* CaFeSn2O6 [P42/nmc, tetragonal]: r²SCAN+U mean atomic volume 11.8 Å³ per atom